{"compound": "Si", "space_group": "Fd-3m", "system": "positive (interstitial-type) Frank partial with an O interstitial, Burgers vector 1/3⟨111⟩, line along ⟨110⟩, fault plane (111), core structure: 5/7 ring, with every atom fourfold, one defect per 15.4 Å of line", "method": "r²SCAN", "remark": "this method missed its lab check", "dislocation binding energy for a Fermi level 0.16 eV above the valence band maximum, positive if attractive [eV]": 1.39, "dislocation binding energy for a Fermi level 0.42 eV above the valence band maximum, positive if attractive [eV]": 1.39}
{"compound": "amorphous HfO2 between TiN(001) electrodes with 5.2 more O per nm²", "system": "O atom (bonded to 4 Hf at 2.03 to 2.54 Å; 0.2 Å from the defect's centre; 4.2 Å into the amorphous HfO2 from the electrode's outer plane) at an O vacancy (4.2 Å into the amorphous HfO2 from the electrode's outer plane) in a stack", "method": "r²SCAN", "remark": "one small model of the interface; the stack has a lower, rebuilt form; includes a wider rearrangement of the stack; atoms move off their sites; the defect has rebonded away from its first site", "ground-state net Bader charge on the oxygen atom [e]": -1.35, "number of extra electrons on the core-ionised atom in bands within approximately 1 eV of the Fermi level": 0.00}
{"compound": "a-Si3N4 with 4.3 NH2/nm² and 4.3 NH/nm²", "system": "reaction OctSH → C8H17S* + H* (by S-H scission, opening one of the surface's Si-N bonds; OctSH = 1-octanethiol), 2.33 nm² cell", "method": "optB88-vdW//r2SCAN+rVV10", "remark": "not checked against measurements; its edge-sharing tetrahedra may be unusually reactive; one patch of a glass that a learned potential made; the slab has a lower form", "E(adsorbed products) − E(separated reactants) [eV]": -0.85}
{"compound": "H-terminated Ge(110) (apart from the reaction site)", "system": "band of the symmetric Ge-H stretch of GeH3 bonded to Ge (one mode per cell) at the reacting site after the step GeH4(g) → GeH3* + H* (at two bonded surface atoms (bare Ge and bare Ge)), 1.4 nm² cell", "method": "rev-vdW-DF2", "remark": "the product may have lower forms", "average length of the stretching bonds [angstrom]": 1.544}